Al2In4AsSb5 (P3m1, no. 156), under biaxial strain of -2% in the (0001) plane
functional: PET-OMat-S (machine-learned potential)
lowest q = 0 optical phonon frequency ν_opt (minus sign if imaginary): 23.39 cm-1

SnMg3S4 (P4/mmm, no. 123)
functional: HISS
lowest q = 0 optical phonon frequency ν_opt (minus sign if imaginary): 71.84 cm-1

Na4SeS3 (P3m1, no. 156)
functional: r2SCAN meta-GGA
atomic volume: 23 A^3/atom

KSrBiI6 (P312), on the lattice of KCaBiI6
functional: GGA-PBEsol
computed VBM–CBM gap: 2.8 eV

InAlZr8 (P4/m, no. 83)
functional: r2SCAN+SOC
computed VBM–CBM gap: 0.0 eV

AgCuB2S4 (I-4, no. 82)
functional: r2SCAN+D4
atomic volume: 15 A^3/atom

CuRuNb2 (Cmmm, no. 65)
functional: SevenNet-0 (machine-learned potential)
atomic volume: 16 A^3/atom

rubidium carbodiimide (C2/m, no. 12)
functional: r2SCAN meta-GGA
effective mass of electrons: 0.60 m_0

HgZnCa2As2 (Cm, no. 8)
functional: r2SCAN+rVV10+SOC
atomic volume: 24 A^3/atom

Mg2CdZnSe4 (P-42m)
functional: r2SCAN+D3(BJ)-ATM
heat of formation: -1.1 eV per atom

SrSc2Te4 (P2/m)
functional: evGW0@r2SCAN
computed VBM–CBM gap: 1.6 eV

Ni2ZrSi2 (I4/mmm, no. 139), under biaxial strain of -1.2% in the (001) plane
functional: r2SCAN meta-GGA
out-of-plane strain normal to (001): 1.161 %